* Sb2SeTe2 (space group C2/m), +0.5% biaxial strain in the (001) plane: PET-OMAD-S+D3(BJ) (machine-learned potential) energy relative to the unstrained cell 0.179 meV/atom, mean in-plane stress, positive in tension 0.199 GPa